DFT results

At the LDA level, hexagonal BN (+2% uniaxial strain along [11-20], other dimensions held) shows an elastic strain energy of 9.633 meV/atom and a uniaxial stress (+ tensile, − compressive) of 17.42 GPa.
According to WC, Cs₂SnI₆ double perovskite (-3% biaxial strain in the (001) plane) has an elastic strain energy of 5.959 meV/atom and a mean in-plane normal stress in the tension-positive convention of -0.924 GPa.
According to GGA-PBEsol, TaAs₂ (C2/m) (+1.6% biaxial strain in the (010) plane) has an elastic strain energy of 9.042 meV/atom and a mean in-plane normal stress in the tension-positive convention of 5.077 GPa.
At the EAM (force field) level, FePtNi₆ (P4/mmm) (+0.5% biaxial strain in the (110) plane) shows an elastic strain energy of 0.551 meV/atom and a mean in-plane normal stress in the tension-positive convention of 1.570 GPa.
According to GFN1-xTB (tight binding), WMoS₄ (P6̄m2) (+2% biaxial strain in the (0001) plane, other dimensions held) (remark: doubtful: it relaxed to a cell whose proportions differ from the given one's by over 8%) has an elastic strain energy of 9.107 meV/atom and a mean in-plane normal stress in the tension-positive convention of 4.045 GPa.
According to GGA-PBE, GeSi₂N₄ (P2₁/m) (+2.4% uniaxial strain along [001], other dimensions held) (remark: doubtful) has an elastic strain energy of 7.150 meV/atom.
According to GGA-PBE, HfTiS₄ (I4̄m2) (+1.5% biaxial strain in the (100) plane) has an elastic strain energy of 3.125 meV/atom and a mean in-plane normal stress in the tension-positive convention of 1.413 GPa.
At the rigid-ion Morse (force field) level, CaZrO3 (P3m1) (+2% biaxial strain in the (0001) plane, other dimensions held) shows an elastic strain energy of 14.78 meV/atom and a mean in-plane normal stress in the tension-positive convention of 8.685 GPa.
According to GFN1-xTB (tight binding), SiGe (P63/mmc) (+2.4% uniaxial strain along [11-20], other dimensions held) has an elastic strain energy of 5.230 meV/atom and a uniaxial stress (+ tensile, − compressive) of 2.926 GPa.
According to PET-OMAD-S (machine-learned potential), ZrTiMo₄N₆ (P3̄m1) (+2.25% biaxial strain in the (0001) plane) has an elastic strain energy of 16.07 meV/atom and a mean in-plane normal stress in the tension-positive convention of 10.86 GPa.
According to PET-OMat-S (machine-learned potential), HfTaNbN₃ (Imm2) (+3.6% uniaxial strain along [001], other dimensions held) has an elastic strain energy of 16.56 meV/atom and a uniaxial stress (+ tensile, − compressive) of 12.41 GPa.
At the PET-MAD-S 1.6 (machine-learned potential) level, Ti₃MoSi₃Ge (Pm) (-2% uniaxial strain along [100]) shows an elastic strain energy of 1.439 meV/atom and a uniaxial stress (+ tensile, − compressive) of -1.832 GPa.
At the PET-OMAD-S (machine-learned potential) level, CuTlSe₂ (I4̄2d) (-0.75% biaxial strain in the (110) plane) shows an elastic strain energy of 0.770 meV/atom and a mean in-plane normal stress in the tension-positive convention of -0.665 GPa.
According to r²SCAN, Y4AsO4Cl (P2/m) (+1% uniaxial strain along [010], other dimensions held) has an elastic strain energy of 0.854 meV/atom and a uniaxial stress (+ tensile, − compressive) of 1.821 GPa.
According to GGA-PBE, hexagonal WSi₂ (P6₂22) (+2.4% biaxial strain in the (0001) plane, other dimensions held) has an elastic strain energy of 22.34 meV/atom and a mean in-plane normal stress in the tension-positive convention of 10.34 GPa.
According to PET-OMat-S (machine-learned potential), Zn₂SSe (P3m1) (+2% biaxial strain in the (0001) plane) has an elastic strain energy of 6.816 meV/atom and a mean in-plane normal stress in the tension-positive convention of 2.410 GPa.
According to CHGNet 0.3.0 (machine-learned potential), NiAs-type CrSe (+3.6% shear strain between [1-100] and [0001]) (remark: not the ground state) has an elastic strain energy of 2.097 meV/atom and a shear component of the stress tensor of 0.872 GPa.
According to GGA-PBE, Cd3Hg2S3Se2 (R3m) (-1.5% biaxial strain in the (0001) plane) has an elastic strain energy of 3.347 meV/atom and a mean in-plane normal stress in the tension-positive convention of -1.294 GPa.
According to GGA-PBEsol, Ba₂TiOF₆ (Cc) (-3% uniaxial strain along [010]) has an elastic strain energy of 2.699 meV/atom and a uniaxial stress (+ tensile, − compressive) of -1.873 GPa.
According to GGA-PBE, cubic Cs₂AgSbCl₆ (-3% uniaxial strain along [001], other dimensions held) has an elastic strain energy of 3.821 meV/atom and a uniaxial stress (+ tensile, − compressive) of -1.361 GPa.
At the GGA-PBEsol level, MgZnSn₂O₆ (Pm) (+1.5% uniaxial strain along [010]) shows an elastic strain energy of 0.616 meV/atom and a uniaxial stress (+ tensile, − compressive) of 1.233 GPa.
According to GGA-PBEsol, SnGeBi₂Te₅ (Cm) (+2.4% uniaxial strain along [100]) has an elastic strain energy of 2.849 meV/atom and a uniaxial stress (+ tensile, − compressive) of 1.183 GPa.
At the GGA-PBEsol level, orthorhombic tridymite (SiO₂) (C222₁) (+2% biaxial strain in the (001) plane, other dimensions held) shows an elastic strain energy of 1.631 meV/atom and a mean in-plane normal stress in the tension-positive convention of 1.154 GPa.
At the MACE-MPA-0 (machine-learned potential) level, In₄AlP₂Sb₃ (Imm2) (+1% biaxial strain in the (001) plane, other dimensions held) shows an elastic strain energy of 2.114 meV/atom and a mean in-plane normal stress in the tension-positive convention of 1.089 GPa.